{"formula": "Ru5V3", "sg": "Pbam", "xc": "HSE12s", "calculated band gap Eg [eV]": 0.00}
{"formula": "CoMnV6", "sg": "P4/mmm", "case": "Ga(Co) center, 1 of 4 replaced", "xc": "GGA-PBEsol", "density of states within about 0.4 eV of the Fermi energy [states/eV per atom]": 0.971}
{"formula": "Ag8As", "sg": "I4/mmm", "xc": "r²SCAN+SOC", "density of states within about 0.2 eV of the Fermi energy [states/eV per atom]": 0.273}
{"formula": "Pt6Y2P", "sg": "R-3m", "xc": "PET-OMAD-S (machine-learned potential)", "lowest optical phonon frequency at Γ (imaginary shown as negative) [cm^-1]": 56.04}